Within DFT-PBEsol, a sheet of As1 P1 (isotropic in-plane strain of +1.5%) is found to have a CBM depth below vacuum of 3.92 eV. Within SevenNet-l3i5 (machine-learned potential), Ni2 O5 Sr2 (P4/mmm, #123) is found to have a G_Hill of 45.49 GPa, an aggregate Young's modulus Y (VRH) of 117.4 GPa, a single-crystal elastic constant C11 of 188.0 GPa, a single-crystal elastic constant C12 of 50.42 GPa, a single-crystal elastic constant C13 of 54.86 GPa and a single-crystal elastic constant C33 of 147.6 GPa. Within DFT-PBEsol, RbAuSe (Cmcm) (+2.4% biaxial strain in the (100) plane, other dimensions held) (remark: without LO-TO splitting) is found to have an ω_max(Γ) of 230 1/cm. S8 Se2 Sn4 Zr1 (P3m1, #156) was studied in DFT-r2SCAN, where its theoretical energy gap equals 0.86 eV. Within PET-OMat-S (machine-learned potential), Cd2 Co1 O6 Te1 (Fm-3m, #225) (remark: without LO-TO splitting) is found to have an ω_max(Γ) of 750 1/cm. Within r2SCAN+rVV10, B2 Ga1 N2 P1 (Amm2, #38) is found to have a theoretical energy gap of 1.20 eV. Within DFT-PBEsol, Sc4O3S3 (P2/m) (remark: doubtful: it includes the strain energy of another functional's geometry) is found to have a formation enthalpy of -2.60 eV per atom. Hf1 O2 (Pca2_1, #29) (+0.8% strain applied along the [010] axis) was studied in DFT-PBEsol, where its theoretical energy gap equals 4.32 eV. Experiment gives unstrained Hf1 O2 (phase not stated) a band gap of 5.68 eV. WTiO4 (Cmmm) was studied in DFT (LDA), where its near-Fermi-level density of states (DOS, window half-width ≈ 0.2 eV) equals 0.617 states/eV per atom. Within DFT-r2SCAN, Ba2 Cu3 Lu1 O6 (P4/mmm, #123) (+0.8% strain applied along the [001] axis) (remark: doubtful) is found to have a near-Fermi-level density of states (DOS, window half-width ≈ 0.4 eV) of 0.223 states/eV per atom. 2H-Si0.5Ge0.5 was studied in DFT-r2SCAN, where its cell volume per atom equals 21.3 Å3/atom. Within DFT-PBE, a sheet of Pb1 Te2 Zn1 (isotropic in-plane strain of -0.5%) is found to have a nearest-neighbor distance averaged over all atoms of 2.805 Å, a thickness t measured between outermost atomic centres of 5.288 Å, a minimum first-shell distance around Te of 2.598 Å and a longest center-to-vertex distance in the Te coordination polyhedron of 3.016 Å.